Simulation summary

With r2SCAN+rVV10, we obtain for Tl2CdSnTe4 (space group I-42m) a ratio of bulk to shear moduli (K/G) of 1.80, a longitudinal elastic wave velocity (v_l) of 2.52 km/s, a S-wave velocity V_S of 1.42 km/s, an average sound velocity of 1.58 km/s, a θ_D of 148 K and a κ_min of 0.29 W/(m K).
With r²SCAN, we obtain for Y2Rh4Sn3 (space group Cmce) an Y 4d projected DOS at the Fermi level (states/eV per Y atom) of 0.58, a Rh 4d projected DOS at the Fermi level (states/eV per Rh atom) of 0.50, a Sn 5s projected DOS at the Fermi level (states/eV per Sn atom) of 0.046 and a Sn 5p projected DOS at the Fermi level (states/eV per Sn atom) of 0.40.
Calculations on YMgGa4 (space group Immm) with r²SCAN yield an yttrium electric field gradient (V_zz) of 2.90 ×10²¹ V/m², an EFG asymmetry parameter η at the Y site of 0.49, a magnesium electric field gradient (V_zz) of 1.63 ×10²¹ V/m², an EFG asymmetry parameter η at the Mg site of 0.04, an abs(C_Q) for Mg of 7.85 MHz and a highest-frequency Mg NQR line of 2.35 MHz.
With r2SCAN+U, we obtain for MgFeF5 (space group P21/c) a mean-field estimate of the ordering temperature of 97 K, a Θ_CW of -101 K, an energy width of the spin-wave spectrum of 10 meV, a fastest spin-wave speed of 5.6 km/s and a velocity of the slowest spin waves of 0.46 km/s.
With r²SCAN, we obtain for Ba3Te2O9 (space group R-3c) a hole effective mass m_h* in the (001) plane of 2.9 m0 and a hole effective mass along c of 2.6 m0.
Calculations on Zr3Rh2AuZn3 (space group P-62m) with r²SCAN (remark: metallic, and in good metals electrons carry most of the heat) yield a ratio of bulk to shear moduli (K/G) of 3.04, a longitudinal elastic wave velocity (v_l) of 4.75 km/s, a S-wave velocity V_S of 2.27 km/s, an average sound velocity of 2.55 km/s, a θ_D of 295 K and a κ_min of 0.78 W/(m K).
With r²SCAN, we obtain for YPdAg (space group Cmcm) a C11 of 135 GPa, a C12 of 84.8 GPa, a C13 of 94.0 GPa, a C22 of 125 GPa, a C23 of 68.6 GPa and a C33 of 122 GPa.
Calculations on K2Co(HPO3)2·2H2O (space group C2/m) with r2SCAN+U yield a potassium 3p occupation number per atom of 6.0, a K 3p-band center vs. VBM (occupied states) of -11.98 eV, a cobalt 3d occupation number per atom of 7.2, a Co 3d-band center vs. VBM (occupied states) of -2.14 eV, a hydrogen 1s occupation number per atom of 0.6 and a H 1s-band center vs. VBM (occupied states) of -6.06 eV.
Calculations on Ti3Mn8In (space group Cm) with r²SCAN yield a bulk modulus B_0 of 72 GPa.
With r2SCAN+rVV10, we obtain for RbH2SI (space group Pmma) an I 5p-band center vs. VBM (occupied states) of -0.48 eV.
With r2SCAN+U, we obtain for GaCrWO6 (space group P42nm) a mean Cr spin magnetic moment including the spin polarization it induces of 3 μ_B.
With r²SCAN, we obtain for RuTa2O7F (space group Cmmm) an average electron effective mass of 6.30 m0.
Calculations on Ni4Ir2GaSi (space group P-4m2) with r²SCAN yield a nickel 3d occupation number per atom of 8.8, a DOS-weighted average of E − E_F over occupied Ni 3d states of -2.23 eV, an iridium 5d occupation number per atom of 8.1, a DOS-weighted average of E − E_F over occupied Ir 5d states of -3.55 eV, a gallium 4s occupation number per atom of 1.2 and a DOS-weighted average of E − E_F over occupied Ga 4s states of -7.91 eV.
With r2SCAN+U, we obtain for LaBiMn2O6 (space group Pmc21) a μ_0M_s of 0.76 T.
With r²SCAN, we obtain for TaCrPt2 (space group P4/mmm) a Ta 5d projected DOS at the Fermi level (states/eV per Ta atom) of 0.99, a Cr 3d projected DOS at the Fermi level (states/eV per Cr atom) of 1.47 and a Pt 5d projected DOS at the Fermi level (states/eV per Pt atom) of 0.43.
Calculations on C9H13NO6S (space group P21) with r2SCAN+rVV10 yield a calculated energy gap of 4.52 eV.